When a Ni$_{\mathrm{i}}$ center in corundum (Al$_2$O$_3$) (in its lowest form at each charge) is calculated with HSE06 hybrid DFT (remark: the supercell may bias an open shell's anisotropy; not checked against measurements), the slope of the formation energy with tensile biaxial strain in the (001) plane (charge +2, Fermi level at the valence band top) is 29 meV/% and the slope of the formation energy with tensile strain under uniaxial stress along [100] (charge +2, Fermi level at the valence band top) is 10 meV/%.
We ran DD-r2SCAN on Ge on Zr's site next to interstitial O in monoclinic ZrO2 (P21/c) (in its lowest form at each charge) (remark: the supercell may bias an open shell's anisotropy; not checked against measurements) and found that its slope of the formation energy with tensile biaxial strain in the (001) plane (charge +1, Fermi level at the valence band top) is 54 meV/% and its slope of the formation energy with tensile strain under uniaxial stress along [100] (charge +1, Fermi level at the valence band top) is 67 meV/%.
When Mn on the Y site in cubic yttrium(III) oxide (in its lowest form at each charge) is calculated with r2SCAN meta-GGA (remark: the supercell may bias an open shell's anisotropy; not checked against measurements), the slope of the formation energy with tensile biaxial strain in the (001) plane (charge +1, Fermi level at the valence band top) is 166 meV/%, the slope of the formation energy with tensile strain under uniaxial stress along [110] (charge +1, Fermi level at the valence band top, minimum over orientations) is 53 meV/% and the slope of the formation energy with tensile strain under uniaxial stress along [110] (charge +1, Fermi level at the valence band top, maximum over orientations) is 80 meV/%.
When Co on Hf's site in monoclinic HfO2 (P21/c) (in its lowest form at each charge) is calculated with HSE06 hybrid DFT (remark: the supercell may bias an open shell's anisotropy; not checked against measurements), the slope of the formation energy with tensile biaxial strain in the (001) plane (charge -1, Fermi level at the valence band top) is 59 meV/% and the slope of the formation energy with tensile strain under uniaxial stress along [100] (charge -1, Fermi level at the valence band top) is -11 meV/%.
When a C$_{\mathrm{O}}$ center in hexagonal La$_2$O$_3$ (in its lowest form at each charge) is calculated with HSE06 hybrid DFT (remark: the supercell may bias an open shell's anisotropy; not checked against measurements), the slope of the formation energy with tensile biaxial strain in the (001) plane (charge 0) is -51 meV/%, the slope of the formation energy with tensile strain under uniaxial stress along [100] (charge 0, minimum over orientations) is -19 meV/% and the slope of the formation energy with tensile strain under uniaxial stress along [100] (charge 0, maximum over orientations) is 2 meV/%.
We ran DD-r2SCAN on a Si$_{\mathrm{N}}$ center in β-Si$_3$N$_4$ (in its lowest form at each charge) (remark: the supercell may bias an open shell's anisotropy; not checked against measurements) and found that its slope of the formation energy with tensile biaxial strain in the (001) plane (charge +2, Fermi level at the valence band top) is -654 meV/%, its slope of the formation energy with tensile strain under uniaxial stress along [100] (charge +2, Fermi level at the valence band top, minimum over orientations) is -241 meV/% and its slope of the formation energy with tensile strain under uniaxial stress along [100] (charge +2, Fermi level at the valence band top, maximum over orientations) is -150 meV/%.
We ran HSE06 hybrid DFT on the V$_{\mathrm{Ga}}$-W$_{\mathrm{In}}$ complex in monoclinic InGaZnO$_4$ (P2/m, No. 10) (with its cations ordered, in its lowest form at each charge) (remark: the supercell may bias an open shell's anisotropy; not checked against measurements) and found that its slope of the formation energy with tensile biaxial strain in the (001) plane (charge +2, Fermi level at the valence band top) is 120 meV/% and its slope of the formation energy with tensile strain under uniaxial stress along [100] (charge +2, Fermi level at the valence band top) is 37 meV/%.
When a S$_{\mathrm{O}}$ center in alpha-quartz SiO$_2$ (in its lowest form at each charge) is calculated with r2SCAN meta-GGA (remark: the supercell may bias an open shell's anisotropy; not checked against measurements), the slope of the formation energy with tensile biaxial strain in the (001) plane (charge +1, Fermi level at the valence band top) is -48 meV/%, the slope of the formation energy with tensile strain under uniaxial stress along [100] (charge +1, Fermi level at the valence band top, minimum over orientations) is -48 meV/% and the slope of the formation energy with tensile strain under uniaxial stress along [100] (charge +1, Fermi level at the valence band top, maximum over orientations) is -4 meV/%.
When the V$_{\mathrm{Ga}}$-F$_{\mathrm{O}}$ complex in monoclinic Ga$_2$O$_3$ (in its lowest form at each charge) is calculated with r2SCAN meta-GGA (remark: the supercell may bias an open shell's anisotropy; not checked against measurements), the slope of the formation energy with tensile biaxial strain in the (001) plane (charge -1, Fermi level at the valence band top) is 153 meV/% and the slope of the formation energy with tensile strain under uniaxial stress along [100] (charge -1, Fermi level at the valence band top) is -5 meV/%.
We ran DD-r2SCAN on Ag on Ge's site in rutile GeO2 (P42/mnm) (in its lowest form at each charge) (remark: the supercell may bias an open shell's anisotropy; not checked against measurements) and found that its slope of the formation energy with tensile biaxial strain in the (001) plane (charge -1, Fermi level at the valence band top) is -170 meV/% and its slope of the formation energy with tensile strain under uniaxial stress along [100] (charge -1, Fermi level at the valence band top) is -45 meV/%.
We ran HSE06 hybrid DFT on a Pd$_{\mathrm{In}}$ center in cubic In$_2$O$_3$ (in its lowest form at each charge) (remark: the supercell may bias an open shell's anisotropy; not checked against measurements) and found that its slope of the formation energy with tensile biaxial strain in the (001) plane (charge 0, minimum over orientations) is 7 meV/%, its slope of the formation energy with tensile biaxial strain in the (001) plane (charge 0, maximum over orientations) is 59 meV/%, its slope of the formation energy with tensile strain under uniaxial stress along [110] (charge 0, minimum over orientations) is -9 meV/% and its slope of the formation energy with tensile strain under uniaxial stress along [110] (charge 0, maximum over orientations) is 47 meV/%.
We ran DD-r2SCAN on the V$_{\mathrm{Sn}}$-F$_{\mathrm{O}}$ complex in rutile SnO$_2$ (in its lowest form at each charge) (remark: the supercell may bias an open shell's anisotropy; not checked against measurements) and found that its slope of the formation energy with tensile biaxial strain in the (001) plane (charge -2, Fermi level at the valence band top) is -199 meV/%, its slope of the formation energy with tensile strain under uniaxial stress along [100] (charge -2, Fermi level at the valence band top, minimum over orientations) is -51 meV/% and its slope of the formation energy with tensile strain under uniaxial stress along [100] (charge -2, Fermi level at the valence band top, maximum over orientations) is -28 meV/%.
We ran HSE06 hybrid DFT on a V$_{\mathrm{Si}}$ center in zircon-type HfSiO$_4$ (in its lowest form at each charge) (remark: the supercell may bias an open shell's anisotropy; not checked against measurements) and found that its slope of the formation energy with tensile biaxial strain in the (001) plane (charge -1, Fermi level at the valence band top) is -116 meV/%, its slope of the formation energy with tensile strain under uniaxial stress along [100] (charge -1, Fermi level at the valence band top, minimum over orientations) is -64 meV/% and its slope of the formation energy with tensile strain under uniaxial stress along [100] (charge -1, Fermi level at the valence band top, maximum over orientations) is -46 meV/%.
We ran DD-r2SCAN on a V$_{\mathrm{Sc}}$ center in cubic Sc$_2$O$_3$ (Ia-3, No. 206) (in its lowest form at each charge) (remark: the supercell may bias an open shell's anisotropy; not checked against measurements) and found that its slope of the formation energy with tensile biaxial strain in the (001) plane (charge 0, minimum over orientations) is -95 meV/%, its slope of the formation energy with tensile biaxial strain in the (001) plane (charge 0, maximum over orientations) is 7 meV/%, its slope of the formation energy with tensile strain under uniaxial stress along [110] (charge 0, minimum over orientations) is -80 meV/% and its slope of the formation energy with tensile strain under uniaxial stress along [110] (charge 0, maximum over orientations) is 85 meV/%.
We ran HSE06 hybrid DFT on a Fe$_{\mathrm{Mg}}$ center in rocksalt MgO (in its lowest form at each charge) (remark: the supercell may bias an open shell's anisotropy; not checked against measurements) and found that its slope of the formation energy with tensile biaxial strain in the (001) plane (charge -1, Fermi level at the valence band top) is -71 meV/% and its slope of the formation energy with tensile strain under uniaxial stress along [110] (charge -1, Fermi level at the valence band top) is -34 meV/%.